ScAgIn (P6₃/mmc) was studied in r2SCAN, where its R(450 nm) equals 44 %, its R(550 nm) equals 47 %, its R(633 nm) equals 58 % and its R(650 nm) equals 61 %. Within r2SCAN shifted to the HSE06 gap, MgS (P63mc) is found to have an absorption threshold for vertical transitions at α = 1 μm⁻¹ of 4.58 eV, a calculated absorption onset energy minus bandgap of 0.05 eV, an absorption threshold for vertical transitions at α = 10 μm⁻¹ of 5.53 eV, a direct absorption coefficient at 589 nm of 0.00 per μm and an ideal PCE at 0.5 μm absorber thickness (direct transitions only) of 0.0 %. AgGa₂ (I4/mcm) was studied in r2SCAN, where its unscreened intraband plasma energy equals 7.67 eV, its minimum principal-axis bare plasma energy ħω_p,min equals 7.29 eV, its lowest plasmon energy equals 13.12 eV, its −ε′/ε″ (633 nm) equals 1.2, its solar absorptance α_s (opaque) equals 19 % and its visible light transmittance of a 10 nm film equals 14 %. Ru₂TiAl (P4/mmm) was studied in r2SCAN, where its lightness (L*) equals 77, its a* (CIELAB colour) equals -3, its CIE 1976 b* coordinate equals -3 and its chroma in the CIE L*a*b* colour space equals 4. Ni₂₄Pt₅ (I4̄3m) was studied in r2SCAN, where its nickel 3d density of states at the Fermi energy per eV per nickel atom equals 1.25 and its platinum 5d density of states at the Fermi energy per eV per platinum atom equals 0.44. Within r2SCAN, PrBS3 (Pna21) is found to have a boron electric field gradient (V_zz) of 2.51 ×10²¹ V/m², an EFG asymmetry (B) of 0.09, a magnitude of C_Q(B) of 2.47 MHz and a highest NQR transition frequency for B of 1.23 MHz. Within r2SCAN, WNiPt2 (I4/mmm) is found to have a bulk modulus K of 301 GPa. Within r2SCAN, Ba₂Ag₅Ga₄ (C2/m) is found to have a position of the reflectivity dip of 660 nm and a reflectance at the dip of 55 %.